Compound; System; Theory; Remark; log10(r_net / s⁻¹) per site at 150 °C, competing reactions neglected; log10(r_net / s⁻¹) per site at 250 °C, competing reactions neglected; log10(r_net / s⁻¹) per site at 350 °C, competing reactions neglected
a-SiO₂ (4.1 OH/nm²); "reaction O-[C3H9Si]* + Hf(NO3)4 → O-Hf(NO3)3* + [C3H9Si]NO3 at a full inhibitor layer of (dimethylamino)trimethylsilane (bound by SiMe3(NMe2) + H* → SiC3H9* + C2H7N; 2.8 per nm²), less one molecule per cell,, 1.45 nm² supercell, gas pressure 10 Pa"; transition-state theory on rev-vdW-DF2//r2SCAN+rVV10; "not checked against measurements; one patch of a glass that a learned potential made; the slab has a lower form; with estimated vibrations"; -18.7; -15.7; -13.7